First-principles data

DFT-PBEsol predicts that Ta2InC [No. 160] (at the lattice parameters of Hf2InC) has a DOS within ~0.2 eV of E_F of 0.408 states/eV per atom and an average Fermi velocity of 4.714 10⁵ m/s. DFT-PBEsol gives ordered MnS0.5Te0.5 [No. 31] (under an applied pressure of 1.5 GPa) a DOS within ~0.2 eV of E_F of 0.755 states/eV per atom, a near-E_F spin polarization of -25.64 % and a maximum spin magnetic moment on a single atom of 4.001 μB. AM05+SOC gives CaRuPb2O6 [No. 148] a DOS within ~0.2 eV of E_F of 0.428 states/eV per atom, a maximum spin magnetic moment on a single atom of 0.883 μB and a magnitude of the largest atomic orbital magnetic moment of 0.045 μB. DFT-PBEsol predicts that Pd5Cu [P-62m] (remark: doubtful) has a DOS within ~0.2 eV of E_F of 1.856 states/eV per atom. revTPSS gives VAu [No. 129] (under an applied pressure of 16 GPa) a DOS within ~0.2 eV of E_F of 0.917 states/eV per atom, an average Fermi velocity of 2.713 10⁵ m/s, a near-E_F spin polarization of 13.03 % and a maximum spin magnetic moment on a single atom of 0.493 μB. DFT-HSE06 gives LuWO4 [No. 65] (remark: doubtful: a missing or small moment may come from starting with too little spin, or none) a DOS within ~0.2 eV of E_F of 0.356 states/eV per atom. DFT-PBEsol predicts that Pd2In3 [P-3m1] (-2% uniaxial strain along [11-20]) has a DOS within ~0.2 eV of E_F of 0.290 states/eV per atom and a uniaxial tensile stress (negative in compression) of -1.983 GPa. DFT-HSE06 predicts that CaNiZnAl2 [No. 107] (at the lattice parameters of SrNiZnAl2) has a DOS within ~0.2 eV of E_F of 0.457 states/eV per atom. LDA (VWN) gives Ti3In [No. 139] a DOS within ~0.2 eV of E_F of 1.007 states/eV per atom and an average Fermi velocity of 2.331 10⁵ m/s. v2-sregTM predicts that PbSi3CGe3 [No. 38] (+1.5% (010) biaxial strain) has a DOS within ~0.2 eV of E_F of 0.261 states/eV per atom. HSE12+SOC predicts that WNi2Au [No. 123] (at the lattice parameters of WNi2Cu) has a DOS within ~0.2 eV of E_F of 0.322 states/eV per atom and an average Fermi velocity of 7.020 10⁵ m/s. DFT-HSE06 predicts that Ti2RhNi [No. 123] has a DOS within ~0.2 eV of E_F of 0.676 states/eV per atom, an average Fermi velocity of 3.662 10⁵ m/s, a G_H of 56.72 GPa, an isotropic Young's modulus in the Voigt–Reuss–Hill (VRH) scheme of 155.2 GPa, a single-crystal elastic constant C11 of 290.1 GPa and a single-crystal elastic constant C12 of 147.7 GPa.